Tl2Pb3US6 (space group C2/m)
functional: r2SCAN+rVV10
m_e* (2° from [101]): 2.4 m_0
conduction-band effective mass along b: 3.0 m_0
m_e* (4° from [10−1]): 6.6 m_0

C6H4N2S4 (space group P2_1/c)
functional: r2SCAN+rVV10
m_e* (22° from [101]): 1.4 m_0
conduction-band effective mass along b: 2.4 m_0
m_e* (30° from [10−1]): 3.0 m_0

monoclinic BaSi2O5
functional: r²SCAN
electron effective mass at 24° from the normal to the ab plane: 0.48 m_0
conduction-band effective mass along b: 0.49 m_0
m_e* at 24° from a: 0.51 m_0

Y2GeO4(CO3) (space group P-1)
functional: r²SCAN
m_e* (14° from [11−1]): 0.55 m_0
effective electron mass at 18° to the b* axis: 0.69 m_0
m_e* (17° from [101]): 0.86 m_0

CsCrCl3 (space group C2/c)
functional: r2SCAN+U+rVV10
conduction-band effective mass along b: 2.9 m_0
electron effective mass along [100]: 6.8 m_0

C15H14ClN (space group Cc)
functional: r2SCAN+rVV10
electron effective mass along [101]: 15 m_0
conduction-band effective mass along b: 30 m_0

C14H14N4 (space group P-1)
functional: r2SCAN+rVV10
electron effective mass at 20° from the normal to the bc plane: 3.7 m_0
m_e* (10° from [011]): 5.3 m_0
m_e* (24° from [01−1]): 22 m_0

FrSm(SeO4)2 (space group P-3)
functional: r²SCAN
electron eff. mass (ab plane): 0.57 m_0
effective electron mass in the c direction: 0.64 m_0

RbTl2CdF5 (space group Immm)
functional: r²SCAN
effective electron mass in the c direction: 0.51 m_0
electron effective mass along [100]: 0.60 m_0
conduction-band effective mass along b: 0.91 m_0

BaGaPO (space group P3m1)
functional: r²SCAN
electron eff. mass (ab plane): 0.23 m_0
effective electron mass in the c direction: 0.83 m_0

C8H16N2O8S2 (space group P-1)
functional: r2SCAN+rVV10
m_e* at 9° from a: 5.9 m_0
effective electron mass at 9° to the b* axis: 14 m_0
electron effective mass at 3° from the normal to the ab plane: 31 m_0

KMgNiAtO6 (space group P312)
functional: r2SCAN+U
electron eff. mass (ab plane): 0.89 m_0
effective electron mass in the c direction: 1.7 m_0

RbK2PtO4 (space group I-4m2)
functional: r²SCAN
electron eff. mass (ab plane): 6.3 m_0
effective electron mass in the c direction: 13 m_0

CrSI (space group Pmmn)
functional: r2SCAN+rVV10
conduction-band effective mass along b: 0.28 m_0
electron effective mass along [100]: 5.0 m_0
effective electron mass in the c direction: 24 m_0

ZnPtF6 (space group R-3)
functional: r²SCAN
electron eff. mass (ab plane): 3.6 m_0
effective electron mass in the c direction: 1.8 m_0

C21H40N8O11 (space group P1)
functional: r2SCAN+rVV10
effective electron mass at 5° to the b* axis: 32 m_0